Calculated properties

compound & case & functional & bond length O-B (at the defect, 64-site cell, one k-point) [Å] \\
\hline
GaAs & O–B complex (O_As–B_Ga), charge -1, Cs symmetry & HSE06 at r²SCAN's lattice & 1.306 \\